Calculated properties

tetragonal Zr₂MnFeRu₄ intermetallic (I4/mmm, tetragonal)
functional: PET-OMat-S (machine-learned potential)
elastic stiffness coefficient c44: 95.19 GPa
Poisson's ratio from the Hill-averaged bulk and shear moduli: 0.307
longitudinal acoustic velocity (polycrystalline average): 5.709 km/s
shear sound speed (polycrystalline): 3.014 km/s
Debye temperature Θ_D from the average sound velocity: 402.6 K

Hf3Se5Te (R3)
functional: rVV10
elastic stiffness coefficient c44: 10.77 GPa
Poisson's ratio from the Hill-averaged bulk and shear moduli: 0.232

tetragonal V₃Mo₂Ru intermetallic (P4/mmm, tetragonal)
functional: PET-OMAD-S (machine-learned potential)
elastic stiffness coefficient c44: 59.45 GPa
Poisson's ratio from the Hill-averaged bulk and shear moduli: 0.347
longitudinal acoustic velocity (polycrystalline average): 6.087 km/s
shear sound speed (polycrystalline): 2.945 km/s
Debye temperature Θ_D from the average sound velocity: 411.9 K

hexagonal BaPt₃Ga₂ intermetallic (P6/mmm, hexagonal)
functional: PET-OMat-S (machine-learned potential)
elastic stiffness coefficient c44: 45.72 GPa
Poisson's ratio from the Hill-averaged bulk and shear moduli: 0.310
longitudinal acoustic velocity (polycrystalline average): 3.781 km/s
shear sound speed (polycrystalline): 1.983 km/s
Debye temperature Θ_D from the average sound velocity: 244.4 K

Ag4SSe (P4mm)
functional: MACE-MPA-0 (machine-learned potential)
elastic stiffness coefficient c44: 2.29 GPa
Poisson's ratio from the Hill-averaged bulk and shear moduli: 0.306

tetragonal IrPtNiAl₃ intermetallic (P4mm, tetragonal)
functional: MACE-MPA-0 (machine-learned potential)
elastic stiffness coefficient c44: 98.70 GPa
Poisson's ratio from the Hill-averaged bulk and shear moduli: 0.373
longitudinal acoustic velocity (polycrystalline average): 5.106 km/s
shear sound speed (polycrystalline): 2.295 km/s
Debye temperature Θ_D from the average sound velocity: 324.4 K

ScAlIn (F-43m)
functional: HSE12s
elastic stiffness coefficient c44: 38.75 GPa
Poisson's ratio from the Hill-averaged bulk and shear moduli: 0.257
longitudinal acoustic velocity (polycrystalline average): 5.023 km/s
shear sound speed (polycrystalline): 2.874 km/s
Debye temperature Θ_D from the average sound velocity: 334.4 K

TiWCr2 (Fm-3m)
functional: LDA
elastic stiffness coefficient c44: 55.64 GPa
Poisson's ratio from the Hill-averaged bulk and shear moduli: 0.361
longitudinal acoustic velocity (polycrystalline average): 5.765 km/s
shear sound speed (polycrystalline): 2.692 km/s
Debye temperature Θ_D from the average sound velocity: 384.0 K

trigonal lithium iridium telluride LiIrTe₂ (P-3m1, trigonal)
functional: GGA-PBEsol
elastic stiffness coefficient c44: 37.26 GPa
Poisson's ratio from the Hill-averaged bulk and shear moduli: 0.224
longitudinal acoustic velocity (polycrystalline average): 3.419 km/s
shear sound speed (polycrystalline): 2.038 km/s
Debye temperature Θ_D from the average sound velocity: 243.2 K

tetragonal In₂NiCu intermetallic (P4/mmm, tetragonal)
functional: PET-OMat-S (machine-learned potential)
elastic stiffness coefficient c44: 38.81 GPa
Poisson's ratio from the Hill-averaged bulk and shear moduli: 0.386
longitudinal acoustic velocity (polycrystalline average): 3.753 km/s
shear sound speed (polycrystalline): 1.619 km/s
Debye temperature Θ_D from the average sound velocity: 214.8 K

tetragonal GaKGeSe₄ (I-4, tetragonal)
functional: GGA-PBEsol
elastic stiffness coefficient c44: 8.69 GPa
ω_max(Γ) of the simulation cell: 271.5 cm^-1
Poisson's ratio from the Hill-averaged bulk and shear moduli: 0.266
longitudinal acoustic velocity (polycrystalline average): 2.800 km/s
shear sound speed (polycrystalline): 1.581 km/s
Debye temperature Θ_D from the average sound velocity: 170.1 K

rhombohedral magnesium lead tin sulfide MgPb₂Sn₂S₅ (R3m, rhombohedral)
functional: PET-OMat-S (machine-learned potential)
elastic stiffness coefficient c44: 40.93 GPa
Poisson's ratio from the Hill-averaged bulk and shear moduli: 0.291
longitudinal acoustic velocity (polycrystalline average): 3.999 km/s
shear sound speed (polycrystalline): 2.173 km/s
Debye temperature Θ_D from the average sound velocity: 249.1 K

trigonal Y₃PTe₂ (P-3m1, trigonal)
functional: PET-OMat-S (machine-learned potential)
elastic stiffness coefficient c44: 50.74 GPa
Poisson's ratio from the Hill-averaged bulk and shear moduli: 0.276
longitudinal acoustic velocity (polycrystalline average): 4.402 km/s
shear sound speed (polycrystalline): 2.448 km/s
Debye temperature Θ_D from the average sound velocity: 270.5 K

ScY4N5 (I4/m)
functional: GGA-PBEsol
elastic stiffness coefficient c44: 129.5 GPa
Poisson's ratio from the Hill-averaged bulk and shear moduli: 0.201
longitudinal acoustic velocity (polycrystalline average): 7.854 km/s
shear sound speed (polycrystalline): 4.803 km/s
Debye temperature Θ_D from the average sound velocity: 659.6 K

tetragonal NbVRu₂ intermetallic (P4/mmm, tetragonal)
functional: MACE-MPA-0 (machine-learned potential)
elastic stiffness coefficient c44: 52.73 GPa
Poisson's ratio from the Hill-averaged bulk and shear moduli: 0.364
longitudinal acoustic velocity (polycrystalline average): 5.689 km/s
shear sound speed (polycrystalline): 2.632 km/s
Debye temperature Θ_D from the average sound velocity: 358.1 K

trigonal calcium gold selenide CaAu₂Se₂ (P-3m1, trigonal)
functional: MACE-MPA-0 (machine-learned potential)
elastic stiffness coefficient c44: 3.75 GPa
Poisson's ratio from the Hill-averaged bulk and shear moduli: 0.383

tetragonal Zn₄RbP₂As (P4/mmm, tetragonal)
functional: PET-OMat-S (machine-learned potential)
elastic stiffness coefficient c44: 8.65 GPa
Poisson's ratio from the Hill-averaged bulk and shear moduli: 0.293
longitudinal acoustic velocity (polycrystalline average): 3.682 km/s
shear sound speed (polycrystalline): 1.993 km/s
Debye temperature Θ_D from the average sound velocity: 235.6 K

hexagonal silver indium antimonide Ag₆InSb (P-6m2, hexagonal)
functional: PET-OMat-S (machine-learned potential)
elastic stiffness coefficient c44: 21.28 GPa
Poisson's ratio from the Hill-averaged bulk and shear moduli: 0.402
longitudinal acoustic velocity (polycrystalline average): 3.128 km/s
shear sound speed (polycrystalline): 1.267 km/s
Debye temperature Θ_D from the average sound velocity: 158.7 K

BaCoSiO6 (P312)
functional: GGA-PBEsol
remark: not the ground state
elastic stiffness coefficient c44: 39.54 GPa
highest spin magnetic moment among all atomic sites: 1.459 μB
Poisson's ratio from the Hill-averaged bulk and shear moduli: 0.326
longitudinal acoustic velocity (polycrystalline average): 6.067 km/s
shear sound speed (polycrystalline): 3.082 km/s
Debye temperature Θ_D from the average sound velocity: 440.4 K

In5Al2Sb7 (R3m)
functional: GGA-PBEsol
elastic stiffness coefficient c44: 20.01 GPa
Poisson's ratio from the Hill-averaged bulk and shear moduli: 0.286
Vickers hardness (empirical model): 3.393 GPa
longitudinal acoustic velocity (polycrystalline average): 3.756 km/s
shear sound speed (polycrystalline): 2.055 km/s
Debye temperature Θ_D from the average sound velocity: 212.7 K

ZrO2 (P42/nmc)
functional: r²SCAN
elastic stiffness coefficient c44: 29.74 GPa
ω_max(Γ) of the simulation cell: 702.5 cm^-1
Poisson's ratio from the Hill-averaged bulk and shear moduli: 0.329
longitudinal acoustic velocity (polycrystalline average): 6.918 km/s
shear sound speed (polycrystalline): 3.491 km/s
Debye temperature Θ_D from the average sound velocity: 519.1 K
lab value: Poisson's ratio = 0.31 (tetragonal, TZP ceramic); ZrO2 (phase not stated): longitudinal speed of sound = 7020 m/s (ceramic, sample density 5.70 g/cm3), transverse speed of sound = 3660 m/s (ceramic, sample density 5.70 g/cm3)

rhombohedral GaAlAsBi (R3m, rhombohedral)
functional: PET-OMat-S (machine-learned potential)
elastic stiffness coefficient c44: 24.34 GPa
Poisson's ratio from the Hill-averaged bulk and shear moduli: 0.268
longitudinal acoustic velocity (polycrystalline average): 3.801 km/s
shear sound speed (polycrystalline): 2.141 km/s
Debye temperature Θ_D from the average sound velocity: 232.3 K

tetragonal VKF₂Cl₂ (P4/mmm, tetragonal)
functional: PET-OMat-S (machine-learned potential)
elastic stiffness coefficient c44: 11.61 GPa
Poisson's ratio from the Hill-averaged bulk and shear moduli: 0.288
longitudinal acoustic velocity (polycrystalline average): 5.347 km/s
shear sound speed (polycrystalline): 2.917 km/s
Debye temperature Θ_D from the average sound velocity: 347.8 K

rhombohedral magnesium mercury oxide MgHgO₂ (R-3m, rhombohedral)
functional: MACE-MPA-0 (machine-learned potential)
elastic stiffness coefficient c44: 8.03 GPa
Poisson's ratio from the Hill-averaged bulk and shear moduli: 0.347

rhombohedral indium gold aluminum arsenide In₃Au₃AlAs₇ (R3m, rhombohedral)
functional: MACE-MPA-0 (machine-learned potential)
elastic stiffness coefficient c44: 10.12 GPa
Poisson's ratio from the Hill-averaged bulk and shear moduli: 0.386
longitudinal acoustic velocity (polycrystalline average): 3.416 km/s
shear sound speed (polycrystalline): 1.472 km/s
Debye temperature Θ_D from the average sound velocity: 165.2 K

rhombohedral Y₂TeS (R3m, rhombohedral)
functional: PET-MAD-S 1.6 (machine-learned potential)
elastic stiffness coefficient c44: 58.18 GPa
Poisson's ratio from the Hill-averaged bulk and shear moduli: 0.246
longitudinal acoustic velocity (polycrystalline average): 4.859 km/s
shear sound speed (polycrystalline): 2.821 km/s
Debye temperature Θ_D from the average sound velocity: 318.4 K

trigonal calcium magnesium arsenide CaMg₅As₄ (P-3m1, trigonal)
functional: PET-MAD-S 1.6 (machine-learned potential)
elastic stiffness coefficient c44: 31.80 GPa
Poisson's ratio from the Hill-averaged bulk and shear moduli: 0.255
longitudinal acoustic velocity (polycrystalline average): 5.299 km/s
shear sound speed (polycrystalline): 3.040 km/s
Debye temperature Θ_D from the average sound velocity: 357.6 K

rhombohedral Y₂ZnGeO₆ (R-3, rhombohedral)
functional: PET-OMat-S (machine-learned potential)
elastic stiffness coefficient c44: 41.57 GPa
Poisson's ratio from the Hill-averaged bulk and shear moduli: 0.320
longitudinal acoustic velocity (polycrystalline average): 5.713 km/s
shear sound speed (polycrystalline): 2.938 km/s
Debye temperature Θ_D from the average sound velocity: 432.2 K

tetragonal barium gold silicide BaAu₃Si (I4mm, tetragonal)
functional: SevenNet-l3i5 (machine-learned potential)
elastic stiffness coefficient c44: 23.21 GPa
Poisson's ratio from the Hill-averaged bulk and shear moduli: 0.363
longitudinal acoustic velocity (polycrystalline average): 2.896 km/s
shear sound speed (polycrystalline): 1.342 km/s
Debye temperature Θ_D from the average sound velocity: 157.4 K

tetragonal MnPdNi₂ intermetallic (P4/mmm, tetragonal)
functional: PET-OMat-S (machine-learned potential)
elastic stiffness coefficient c44: 115.1 GPa
Poisson's ratio from the Hill-averaged bulk and shear moduli: 0.286
longitudinal acoustic velocity (polycrystalline average): 5.349 km/s
shear sound speed (polycrystalline): 2.930 km/s
Debye temperature Θ_D from the average sound velocity: 418.4 K

VPd2Cu (P4/mmm)
functional: SevenNet-l3i5 (machine-learned potential)
elastic stiffness coefficient c44: 60.74 GPa
Poisson's ratio from the Hill-averaged bulk and shear moduli: 0.356
longitudinal acoustic velocity (polycrystalline average): 4.501 km/s
shear sound speed (polycrystalline): 2.126 km/s
Debye temperature Θ_D from the average sound velocity: 295.6 K

rhombohedral silver lead phosphide AgPbP (R3m, rhombohedral)
functional: PET-OMat-S+D3(BJ) (machine-learned potential)
elastic stiffness coefficient c44: 1.76 GPa
Poisson's ratio from the Hill-averaged bulk and shear moduli: 0.364